With PET-MAD-S 1.6 (machine-learned potential), we obtain for the (100) surface plane of PbClI (P4/nmm, #129) (film 9.5 angstroms in thickness) a surface energy per unit area of 0.05 J/m^2.